First-principles data

| Crystal | Space group | Case | Theory | Remark | Result |
|---|---|---|---|---|---|
| HfMoSi2C4 | P3m1 | - | r²SCAN | without LO-TO splitting | highest optical phonon frequency at Γ 891 cm-1 |
| As3F4O4P | #1 | - | r²SCAN+D3(BJ) | - | bulk elastic modulus 14 GPa |
| B3InN4 | #215 | (111) biaxial strain, ε = -1% | SCAN | - | volume 7.9 Å³ per atom |
| Ga2SbSe | P4/mmm | - | MACE-MPA-0 (machine-learned potential) | - | second-order elastic constant C44 21.77 GPa; Poisson's ratio from the Hill-averaged bulk and shear moduli 0.252; isotropic aggregate VP 3.556 km s⁻¹; vt (polycrystal) 2.046 km s⁻¹; Debye temperature from elastic constants 239.8 K |
| BaCdO2 | R-3m | - | mBJ | - | electron effective mass m* 0.38 m_0 |
| Ca3S2Te | #164 | (0001) biaxial strain, ε∥ = -2.25%, ε⊥ = 0 | PET-OMat-S (machine-learned potential) | without LO-TO splitting | highest optical phonon frequency at Γ 300 cm-1 |
| GeC7 | P-43m | - | RPA@r²SCAN | - | mixing enthalpy (reference states: Ge and C, both in space group Fd-3m) 683.3 meV per atom |
| C6Si5Sn | #115 | - | TASK | doubtful | harmonic average of the effective mass of holes over crystal directions 0.537 m_0 |
| BiNbO4 | Cmc21 | - | HSE06 | - | ΔEf -2.12 eV atom⁻¹ |
| BaN3Ti2 | #71 | constrained to the CaTi2N3 lattice | HSE06 | - | theoretical electronic band gap 0.00 eV |
| MoTi5 | #65 | - | PET-OMat-S (machine-learned potential) | - | volume 17.0 Å³ per atom |
| Cl2F2InNa | #123 | - | mBJ | - | onset energy of strong light absorption (abs. coeff. 10/μm) 7.059 eV; reflectance R at λ = 589 nm 3.080 %; n at 589 nm 1.426; Im(ñ) at 589 nm 0.000; n at 193 nm 1.650; Im(ñ) at 193 nm 0.046 |
| HfNbPd | #129 | - | r²SCAN | - | lattice constant a 3.415 Å; lattice constant c 9.317 Å; mass density 11.55 g/cc; avg. NN distance rNN 2.757 Å; average nearest-neighbor distance around Pd (CN = 14) 3.030 Å |
| AsBr6KLi2 | #148 | - | r²SCAN | - | ΔEf -1.38 eV atom⁻¹ |
| PSi | #166 | at p = 3 GPa | r²SCAN+D3(BJ) | - | frequency of the lowest Γ-point optical mode (negative values denote imaginary frequencies) 116.4 cm-1 |
| CaGa2Rh3 | #191 | - | r²SCAN | - | ΔEf -0.70 eV atom⁻¹ |